First-principles data

Crystal; Space group; Case; Theory; Result
Pd6SnSb2; P-62m; -; r2SCAN+SOC; ΔHf -0.45 eV per atom
Zr₅MoRh₄(101) slab; P4/mmm; t_film = 12.9 Å; DFT-HSE06; electronic DOS in a window of about ±0.2 eV centered on the Fermi energy 0.605 states/eV per atom